Computed values

YSn2 (space group Cmcm, #63) by r2SCAN => crystal density 6.85 g/cm^3, energy above the convex hull of competing phases -20 meV atom⁻¹, cohesive energy 4.19 eV atom⁻¹, electronic density of states at the Fermi level N(E_F) 0.39 per eV per atom
SrRhCu (space group Imma) by r2SCAN => ΔE_f -0.20 eV atom⁻¹
sudovikovite (platinum diselenide) by r²SCAN+D4 => elongation of the equilibrium crystal shape 1, flatness of the Wulff construction 5.25, proportion of the equilibrium particle surface occupied by the dominant facet type 69 %, area-weighted mean surface energy from the Wulff construction 0.37 J m⁻², nanoparticle formation energy (size 5 nm) -0.348 eV atom⁻¹, sphericity of the Wulff shape 0.58
Ti8O (space group P-3m1, #164) by r2SCAN => G-modulus 61 GPa, elastic modulus (E) 158 GPa
MnFe14Ga (space group Pm-3m, #221) by r2SCAN => calculated bandgap 0.00 eV
In31RuO32 (space group I4mm, #107) by r2SCAN => bulk modulus 97 GPa
CdZnSi2As4 (space group I-4, #82), (100) facet by r²SCAN+rVV10 => surface energy γ 0.91 J m⁻²
Sb14Te13Se8 (space group R-3) by r²SCAN+rVV10 => ΔE_f -0.19 eV atom⁻¹
Cu2ZnGeTe2S2 (space group C2, #5), (10-1) facet by r²SCAN+rVV10 => surface energy γ 0.56 J m⁻²
Fe8Ni (space group R-3, #148) by r2SCAN => net magnetic moment μ 2.48 μ_B/atom
tetragonal silver indium sulfide, Pd_Ag center by r²SCAN, against HSE06's band edges => position of the defect's donor level below E_CBM 1.01 eV, deepest defect transition level, from the nearer of the VBM and CBM 0.45 eV, classical carrier capture barrier ΔE_b 0.97 eV, peak position of the acceptor luminescence band 0.83 eV
Gd2HfN3 (space group C2/m, #12) by r2SCAN => largest site-resolved magnetic moment 6.91 μ_B, μ_0M_s 0.00 T, abs(P(E_F)) 0.00 %, energy by which FM order is favored over the best competing order -8 meV per magnetic atom